DFT results

Crystal & Symmetry & Theory & Result \\
\hline
NaLiFe(PO$_{4}$)F & Pnma, #62 & r²SCAN+U & principal EFG component V$_{zz}$ at the Na site 0.98 ×10²¹ V/m²; electric field gradient asymmetry η at the sodium nucleus 0.63; abs(C$_{Q}$) for Na 2.48 MHz; highest-frequency Na NQR line 1.32 MHz \\
La$_{2}$PdSi & Amm2, #38 & r2SCAN & principal EFG component V$_{zz}$ at the Pd site 14.1 ×10²¹ V/m²; electric field gradient asymmetry η at the palladium nucleus 0.23; abs(C$_{Q}$) for Pd 225 MHz; highest-frequency Pd NQR line 66.9 MHz; principal EFG component V$_{zz}$ at the Si site -1.87 ×10²¹ V/m²; electric field gradient asymmetry η at the silicon nucleus 0.75 \\
KCaInTe$_{3}$ & Cmcm, #63 & r²SCAN+rVV10 & principal EFG component V$_{zz}$ at the K site 0.65 ×10²¹ V/m²; electric field gradient asymmetry η at the potassium nucleus 0.27; abs(C$_{Q}$) for K 0.952 MHz; highest-frequency K NQR line 0.482 MHz; principal EFG component V$_{zz}$ at the Ca site 1.77 ×10²¹ V/m²; electric field gradient asymmetry η at the calcium nucleus 0.14 \\
Ca$_{2}$PbGeCl$_{8}$ & P2/m, #10 & r²SCAN+rVV10 & principal EFG component V$_{zz}$ at the Ge site 1.27 ×10²¹ V/m²; electric field gradient asymmetry η at the germanium nucleus 0.54; abs(C$_{Q}$) for Ge 6.02 MHz; highest-frequency Ge NQR line 0.980 MHz \\
C$_{12}$H$_{17}$NS$_{2}$ & P2$_{1}$, #4 & r²SCAN+rVV10 & principal EFG component V$_{zz}$ at the N site -10.0 ×10²¹ V/m²; electric field gradient asymmetry η at the nitrogen nucleus 0.31; abs(C$_{Q}$) for N 4.96 MHz; highest-frequency N NQR line 4.10 MHz \\
Fe$_{5}$Zn$_{4}$ & I4/mmm, #139 & r2SCAN & principal EFG component V$_{zz}$ at the Zn site -2.18 ×10²¹ V/m²; electric field gradient asymmetry η at the zinc nucleus 0.68; abs(C$_{Q}$) for Zn 6.44 MHz; highest-frequency Zn NQR line 1.80 MHz \\
C10H12N2O3S & P-1 & r²SCAN+rVV10 & principal EFG component V$_{zz}$ at the S site -21.1 ×10²¹ V/m²; electric field gradient asymmetry η at the sulfur nucleus 0.92; abs(C$_{Q}$) for S 35.5 MHz; highest-frequency S NQR line 20.1 MHz \\
MnGeOSe & P4/nmm, #129 & r²SCAN+rVV10 & principal EFG component V$_{zz}$ at the Se site 3.01 ×10²¹ V/m²; electric field gradient asymmetry η at the selenium nucleus 0.41 \\
Y$_{3}$Ni$_{3}$Al & Cmcm, #63 & r2SCAN & principal EFG component V$_{zz}$ at the Al site 1.98 ×10²¹ V/m²; electric field gradient asymmetry η at the aluminum nucleus 0.70; abs(C$_{Q}$) for Al 7.01 MHz; highest-frequency Al NQR line 1.95 MHz \\
Zr2TiZnN & P4/mmm & r2SCAN & principal EFG component V$_{zz}$ at the N site -1.80 ×10²¹ V/m²; electric field gradient asymmetry η at the nitrogen nucleus 0.00; abs(C$_{Q}$) for N 0.892 MHz; highest-frequency N NQR line 0.669 MHz \\
ordered ScSI$_{0.5}$Br$_{0.5}$ & Pmm2, #25 & r²SCAN+rVV10 & principal EFG component V$_{zz}$ at the I site -15.4 ×10²¹ V/m²; electric field gradient asymmetry η at the iodine nucleus 0.13; abs(C$_{Q}$) for I 256 MHz; highest-frequency I NQR line 76.7 MHz; principal EFG component V$_{zz}$ at the Br site -10.5 ×10²¹ V/m²; electric field gradient asymmetry η at the bromine nucleus 0.47 \\
K$_{2}$ZnZr$_{2}$F$_{12}$·6H$_{2}$O & P2$_{1}$/c, #14 & r2SCAN & principal EFG component V$_{zz}$ at the K site 1.18 ×10²¹ V/m²; electric field gradient asymmetry η at the potassium nucleus 0.59; abs(C$_{Q}$) for K 1.73 MHz; highest-frequency K NQR line 0.911 MHz; principal EFG component V$_{zz}$ at the Zn site -1.76 ×10²¹ V/m²; electric field gradient asymmetry η at the zinc nucleus 0.98 \\
Sr2PdGa3 & Pmm2 & r2SCAN & principal EFG component V$_{zz}$ at the Pd site 8.19 ×10²¹ V/m²; electric field gradient asymmetry η at the palladium nucleus 0.53; abs(C$_{Q}$) for Pd 131 MHz; highest-frequency Pd NQR line 37.4 MHz \\
Ca2NiPd2 & Immm & r2SCAN & principal EFG component V$_{zz}$ at the Ca site -2.34 ×10²¹ V/m²; electric field gradient asymmetry η at the calcium nucleus 0.55; abs(C$_{Q}$) for Ca 2.31 MHz; highest-frequency Ca NQR line 0.478 MHz; principal EFG component V$_{zz}$ at the Ni site -0.89 ×10²¹ V/m²; electric field gradient asymmetry η at the nickel nucleus 0.43 \\
BaSrCeCrO$_{6}$ & P1, #1 & r²SCAN+U & principal EFG component V$_{zz}$ at the Ba site -2.90 ×10²¹ V/m²; electric field gradient asymmetry η at the barium nucleus 0.33; abs(C$_{Q}$) for Ba 16.5 MHz; highest-frequency Ba NQR line 8.42 MHz; principal EFG component V$_{zz}$ at the Sr site -2.04 ×10²¹ V/m²; electric field gradient asymmetry η at the strontium nucleus 0.40 \\
K$_{2}$GaI$_{5}$ & I4mm, #107 & r²SCAN+rVV10 & principal EFG component V$_{zz}$ at the K site 0.044 ×10²¹ V/m²; electric field gradient asymmetry η at the potassium nucleus 0.68; abs(C$_{Q}$) for K 0.064 MHz; highest-frequency K NQR line 0.034 MHz; principal EFG component V$_{zz}$ at the Ga site 1.21 ×10²¹ V/m²; electric field gradient asymmetry η at the gallium nucleus 0.00 \\
La$_{2}$YPd$_{4}$Ge$_{3}$ & P$\bar{4}$m2, #115 & r2SCAN & principal EFG component V$_{zz}$ at the La site 5.79 ×10²¹ V/m²; electric field gradient asymmetry η at the lanthanum nucleus 0.01; abs(C$_{Q}$) for La 28.8 MHz; highest-frequency La NQR line 6.18 MHz; principal EFG component V$_{zz}$ at the Y site 10.4 ×10²¹ V/m²; electric field gradient asymmetry η at the yttrium nucleus 0.00 \\
Ba$_{3}$Mg$_{4}$Au$_{4}$ & I$\bar{4}$3m, #217 & r2SCAN & principal EFG component V$_{zz}$ at the Ba site -9.29 ×10²¹ V/m²; electric field gradient asymmetry η at the barium nucleus 0.00; abs(C$_{Q}$) for Ba 53.0 MHz; highest-frequency Ba NQR line 26.5 MHz; principal EFG component V$_{zz}$ at the Mg site -0.71 ×10²¹ V/m²; electric field gradient asymmetry η at the magnesium nucleus 0.00 \\
HfIn$_{2}$ & Pnma, #62 & r2SCAN & principal EFG component V$_{zz}$ at the Hf site 6.93 ×10²¹ V/m²; electric field gradient asymmetry η at the hafnium nucleus 0.85; abs(C$_{Q}$) for Hf 565 MHz; highest-frequency Hf NQR line 112 MHz \\
Fr$_{3}$P$_{2}$ & C2/c, #15 & r²SCAN+rVV10 & principal EFG component V$_{zz}$ at the P site 4.48 ×10²¹ V/m²; electric field gradient asymmetry η at the phosphorus nucleus 0.14 \\
In$_{3}$AsO$_{7}$ & C222$_{1}$, #20 & r2SCAN & principal EFG component V$_{zz}$ at the As site 5.59 ×10²¹ V/m²; electric field gradient asymmetry η at the arsenic nucleus 0.00; abs(C$_{Q}$) for As 42.0 MHz; highest-frequency As NQR line 21.0 MHz \\
Ca$_{3}$WO$_{6}$ & R$\bar{3}$, #148 & r2SCAN & principal EFG component V$_{zz}$ at the Ca site -1.91 ×10²¹ V/m²; electric field gradient asymmetry η at the calcium nucleus 0.24; abs(C$_{Q}$) for Ca 1.89 MHz; highest-frequency Ca NQR line 0.402 MHz \\
Hf$_{4}$C$_{2}$PS & P$\bar{6}$m2, #187 & r2SCAN & principal EFG component V$_{zz}$ at the C site 0.34 ×10²¹ V/m²; electric field gradient asymmetry η at the carbon nucleus 0.00; principal EFG component V$_{zz}$ at the P site 0.07 ×10²¹ V/m²; electric field gradient asymmetry η at the phosphorus nucleus 0.00; principal EFG component V$_{zz}$ at the S site 2.80 ×10²¹ V/m²; electric field gradient asymmetry η at the sulfur nucleus 0.00 \\
YSc2PdO & P4/mmm & r2SCAN & principal EFG component V$_{zz}$ at the O site 0.46 ×10²¹ V/m²; electric field gradient asymmetry η at the oxygen nucleus 0.00; abs(C$_{Q}$) for O 0.286 MHz; highest-frequency O NQR line 0.086 MHz \\